Computed values

We ran r²SCAN+rVV10 on LiAsF6·3H2O (P63mc) and found that its rms displacement at 298 K (Li, c) is 0.129 Å, its rms displacement at 298 K (Li, perpendicular to c) is 0.154 Å, its rms displacement at 298 K (H, c) is 0.247 Å, its rms displacement at 298 K (H, perpendicular to c) is 0.297 Å, its rms displacement at 298 K (As, c) is 0.181 Å and its rms displacement at 298 K (As, perpendicular to c) is 0.113 Å.